Simulation summary

Cu₃V (space group No. 59) by DFT-r2SCAN => E_form 0.15 eV per atom
Co₁₀MoAl (space group No. 148) by SevenNet-l3i5 (machine-learned potential) => volume 11.3 Å³ per atom
HfPbS₃ (space group No. 161) by sX-LDA => theoretical direct gap E_g,dir 1.638 eV
NiHfGe₂ (space group No. 31), +1.5% biaxial strain in the (100) plane by DFT-PBEsol => volume 15.9 Å³ per atom
Mn2P (space group P63/mmc) by PET-OMat-S (machine-learned potential) => bulk modulus B 157 GPa
CuCo₂NbTi (space group No. 40) by DFT-r2SCAN => density of states N(E) averaged over approximately E_F ± 0.4 eV 0.772 states/eV per atom, configurational energy (Pmc21 ordering taken as zero) -2.599 meV atom⁻¹
CS2 (space group Cmce), at 2 GPa by HSE06+D3 => electron effective mass m* 0.76 mₑ
ZnRbP (space group No. 187) by optB88-vdW => frequency of the lowest Γ-point optical mode (negative values denote imaginary frequencies) 93.60 cm-1
Ge3Sn2S2Te3 (space group R3m) by PET-OMat-S (machine-learned potential) => G_Hill 15.66 GPa, E_VRH 40.20 GPa, elastic stiffness constant C11 67.05 GPa, elastic stiffness constant C12 22.59 GPa, elastic stiffness constant C13 22.03 GPa, elastic stiffness constant C33 31.62 GPa
InSbSSe₂ (space group No. 156) by DFT (LDA) => electron effective mass m* 0.17 mₑ
ordered Mg₀.₄Zn₀.₄Cd₀.₂Se₀.₈Te₀.₂ (space group No. 8), R3m order with 40% unlike pairs by DFT-r2SCAN => lattice constant a 34.82 Å, b-axis lattice constant 4.212 Å, c lattice constant 7.286 Å, mass per unit volume 4.581 g/cm³, average nearest-neighbor distance 2.534 Å
NbZrSTe3 (space group P3m1) by r2SCAN+rVV10 => density of states N(E) averaged over approximately E_F ± 0.2 eV 0.694 states/eV per atom